DFT results

OFR2 gives Heusler SnCo2Mn (+3% axial strain in the [110] direction) a net magnetic moment μ of 1.26 μB per atom. When unstrained SnCo2Mn (Fm-3m) is measured, the saturation moment per atom is 1.27 μB.
GLLB-SC gives monoclinic CdZn2HgTe4 in Pm a hole eff. mass (directional harmonic avg.) of 0.155 m0.
PET-OMAD-S (machine-learned potential) gives orthorhombic Cu2LiRbBr4 in I222 (remark: without LO-TO splitting) an ω_max(Γ) of 308 cm^-1.
PBEsol predicts that monoclinic Al2YSi2 in C2/m has an a of 5.604 Å, a b-axis length of 5.611 Å, a cell parameter along the c axis of 6.282 Å, a density ρ of 3.725 g/cc, an average nearest-neighbor distance ⟨d_NN⟩ of 2.584 Å and a β (conventional cell) of 116.1 degrees.
PET-MAD-S 1.6 (machine-learned potential) predicts that Mg2Cd2Te3S in Pm has a bulk modulus of 22 GPa.
HISS gives Ba3NP in P63/mmc an average electron effective mass of 0.36 m0.
PBEsol+SOC gives monoclinic CoFe2Ir6Zr3 in C2/m an electronic density of states near the Fermi level (within about 0.4 eV) of 0.987 states/eV per atom, a maximum spin magnetic moment on a single atom of 1.969 μB and a max. abs. orbital moment on a single atom of 0.120 μB.
PET-OMat-S (machine-learned potential) gives orthorhombic ordered In0.5Ga0.5S in Pmn21 (-2.4% axial strain in the [010] direction) (remark: doubtful: it relaxed to a cell whose proportions differ from the given one's by over 8%) a volume per atom of 25.9 A^3/atom.
r2SCAN predicts that monoclinic HgCdSeTe in Pm (-1.6% axial strain in the [001] direction) has an elastic strain energy of 1.064 meV per atom and a uniaxial stress σ (positive in tension) of -0.659 GPa.
HSEsol predicts that WIr4Al5 in P4/mmm has a volume per atom of 13.4 A^3/atom.
PET-OMAD-S (machine-learned potential) gives rhombohedral BiInCdTe in R3m a single-crystal elastic constant C44 of 12.21 GPa, a Poisson's ratio ν_H in the Hill approximation of 0.318, an isotropic aggregate V_P of 2.869 km s⁻¹, a polycrystalline transverse sound velocity of 1.482 km s⁻¹ and a Debye temperature from elastic constants of 149.4 K.
r2SCAN gives KLu2FeSe6 in R-3 a density ρ of 5.402 g/cc, an average nearest-neighbor distance ⟨d_NN⟩ of 2.657 Å, an a of 7.461 Å, a cell parameter along the c axis of 17.57 Å and an avg. 1NN shell distance (Se site) of 2.531 Å.
DD-RSH-CAM gives GaSiCN in P3m1 (on the lattice of AlSiCN) a theoretical E_gap of 4.75 eV.
PBEsol predicts that monoclinic Ti4BO in P2/m has a theoretical E_gap of 0.00 eV.
HSE06 gives tetragonal CuScSe2 in P-421m (at the lattice parameters of ScCuS2) a theoretical E_gap of 1.49 eV.
r2SCAN predicts that monoclinic ZrHf3Y4Sb4 in C2/m has an electronic density of states near the Fermi level (within about 0.4 eV) of 0.892 states/eV per atom, a maximum phonon frequency at Γ (simulation cell) of 210.3 cm^-1 and an enthalpy of mixing ΔH_mix from the I4/mmm end members YZrSb and YHfSb of -0.608 meV per atom.
PBEsol predicts that tetragonal Ag2MgSiS4 in P-42m has an E_f of -0.64 eV per atom.
vdW-DF3-opt1 gives KNaC2N2 in C2/c an E_f of -0.31 eV per atom.
r²SCAN+D3(BJ) predicts that Nb3SnS7Se in P3m1 has a lowest ω_opt(Γ) (< 0 if imaginary) of -41.27 cm^-1.
LAK predicts that monoclinic ordered LaSn0.75Ge0.25 in Cm (remark: doubtful: it includes the strain energy of another functional's geometry) has an enthalpy of mixing ΔH_mix from the Cmcm end members LaSn and LaGe of 20.80 meV per atom.
LDA gives ZnGePAs in R3m (at 4 GPa) a lowest ω_opt(Γ) (< 0 if imaginary) of 61.40 cm^-1.
SevenNet-l3i5 (machine-learned potential) gives CaMgPH in R-3m a G_VRH of 30.79 GPa, a Young's modulus (Voigt–Reuss–Hill average) of 76.61 GPa, a single-crystal elastic constant C11 of 95.84 GPa, a single-crystal elastic constant C12 of 34.78 GPa, a single-crystal elastic constant C13 of 30.59 GPa and a single-crystal elastic constant C33 of 71.03 GPa.
r2SCAN gives cubic GaCa3O in Pm-3m (-0.8% (001) biaxial strain) (remark: doubtful: the k-mesh, or the interpolation on it, may be too coarse) a density ρ of 3.174 g/cc, an average nearest-neighbor distance ⟨d_NN⟩ of 2.571 Å, a d_max from Ga to its first coordination shell of 3.373 Å and a perpendicular strain ε_⊥ along the (001) normal of 0.654 %.
PBEsol predicts that cubic BN in F-43m has a lattice thermal conductivity at 300 K, averaged over x, y and z of 901.0 W m-1 K-1 and a lattice thermal conductivity (κ_xx + κ_yy + κ_zz)/3 at 300 K with one isotope per element of 1886 W m-1 K-1. Experimentally, BN (F-43m) has a thermal conductivity of 749 W/(m K) (cubic, 300 K).